Compound, System, Functional, Shortest bond from adsorbate Si to surface Ru [Å]
SiH2Cl2(ads) on clean Ru(0001), "coverage 0.99 per nm², reacted: split into SiCl2 (on Ru) and 2 × H (on Ru), 2 Si-H bonds opened", vdW-DF2, 2.38